Task: estimate the PBEsol+D3(BJ) result for InGa4P4Sb (Imm2) (remark: doubtful: the gap is so narrow that the bands may be crossed or inverted).
Answer: calculated band gap 0.07 eV

Q: What does HSE06 give for TeTi$_{7}$ (Fm$\bar{3}$m, no. 225) (at 12 GPa)?
A: The calculated band gap is 0.00 eV.

Q: What does HSE06 give for Pb$_{2}$S$_{3}$TeZn$_{2}$ (Amm2, no. 38) (at 3 GPa)?
A: The calculated band gap is 0.71 eV.

Task: estimate the HISS result for La3Cu2Sn4 (C2/m).
Answer: calculated band gap 0.00 eV

Experimentally, Li2O (Fm-3m) has a band gap of 8.0 eV (single crystal).
Q: What does r2SCAN+rVV10 give for lithia (P4$_{2}$/mnm, no. 136)?
A: The calculated band gap is 4.14 eV.

Task: estimate the PBEsol result for As$_{2}$GeHf$_{6}$ (P$\bar{6}$2m, no. 189) (P-62m order with 42% unlike pairs).
Answer: calculated band gap 0.00 eV

Q: What does SOGGA give for Cu$_{2}$Ga$_{4}$In (C2/m, no. 12) (+3% biaxial strain in the (100) plane, other dimensions held)?
A: The calculated band gap is 0.00 eV.

Task: estimate the M06-SX result for AsIn$_{4}$N$_{2}$Sb (Pmm2, no. 25).
Answer: calculated band gap 0.00 eV

Q: What does HSE06 give for As$_{2}$Ga$_{3}$In$_{2}$Sb$_{3}$ (Imm2, no. 44)?
A: The calculated band gap is 0.30 eV.

Q: What does HISS give for C$_{26}$H$_{12}$F$_{2}$N$_{2}$O$_{4}$ (P2$_{1}$/c, no. 14) (at 2 GPa)?
A: The calculated band gap is 2.52 eV.

Task: estimate the HLE17 result for In3Ga2P2As3 (Imm2) (-2.4% biaxial strain in the (010) plane).
Answer: calculated band gap 0.45 eV

Q: What does LDA give for Hg$_{4}$Se$_{4}$TeZn (Imm2, no. 44)?
A: The calculated band gap is 0.00 eV.

Task: estimate the SCC-DFTB+LJ (tight binding) result for C$_{24}$H$_{18}$N$_{6}$ (P$\bar{1}$, no. 2) (at 1.5 GPa).
Answer: calculated band gap 0.36 eV

Task: estimate the r²SCAN result for CoNi3Ge2Si2 (Amm2).
Answer: calculated band gap 0.00 eV

Task: estimate the r²SCAN result for Ca$_{6}$P$_{5}$Sb (P31m, no. 157).
Answer: calculated band gap 0.40 eV

Q: What does MS-B86bl give for Al$_{3}$HfPd$_{4}$ (R$\bar{3}$m, no. 166)?
A: The calculated band gap is 0.00 eV.